First-principles data

Co2Ni5Al7 [No. 10] by MEAM (force field) → lowest optical phonon at the zone centre (negative if imaginary) 110.9 cm⁻¹
LuScTa2O8 [No. 3] by MACE-MPA-0+D3(BJ) (machine-learned potential) → lowest optical phonon at the zone centre (negative if imaginary) 93.32 cm⁻¹
AlZn [P-6m2] by PET-MAD-S 1.6 (machine-learned potential) → lowest optical phonon at the zone centre (negative if imaginary) 90.01 cm⁻¹
ZrGeO4 [No. 119] by LDA → lowest optical phonon at the zone centre (negative if imaginary) 160.9 cm⁻¹, mean electronic relative permittivity 4.379, long-wavelength refractive index (mean over directions) 2.093, birefringence (extraordinary less ordinary index) 0.023
CuPt-ordered In0.5Ga0.5As, -1.5% biaxial strain in the (0001) plane by PBE → lowest optical phonon at the zone centre (negative if imaginary) 47.40 cm⁻¹
Al2NP [No. 156], +2.4% uniaxial strain along [1-100], other dimensions held by PW91 (remark: doubtful: the k-mesh, or the interpolation on it, may be too coarse) → lowest optical phonon at the zone centre (negative if imaginary) 147.2 cm⁻¹
HfS2 [No. 164], on the lattice of HfSe2 by PBE+D3(BJ) → lowest optical phonon at the zone centre (negative if imaginary) 137.6 cm⁻¹
In3GaSe4 [I-42m], +1% biaxial strain in the (001) plane, other dimensions held by LDA → lowest optical phonon at the zone centre (negative if imaginary) -35.68 cm⁻¹
Bi2Se3, atomically thin sheet by PBEsol+D3(BJ) → lowest optical phonon at the zone centre (negative if imaginary) 43.47 cm⁻¹
ordered Sn0.5Ge0.5 [No. 186] by LDA → lowest optical phonon at the zone centre (negative if imaginary) 39.87 cm⁻¹
marcasite FeS2 [No. 58] by PBE → lowest optical phonon at the zone centre (negative if imaginary) 201.4 cm⁻¹
TaSn [No. 194] by rev-vdW-DF2 → lowest optical phonon at the zone centre (negative if imaginary) -43.17 cm⁻¹
Zn2SeTe [P3m1] by PET-MAD-S 1.6 (machine-learned potential) → lowest optical phonon at the zone centre (negative if imaginary) 51.00 cm⁻¹
Cu2GaAlO4 [P-3m1] by SevenNet-l3i5 (machine-learned potential) → lowest optical phonon at the zone centre (negative if imaginary) 61.03 cm⁻¹
In2BP2As [No. 119] by PBEsol → lowest optical phonon at the zone centre (negative if imaginary) 41.33 cm⁻¹
ZrCuPb2 [No. 129] by PET-OMat-S (machine-learned potential) → lowest optical phonon at the zone centre (negative if imaginary) 22.50 cm⁻¹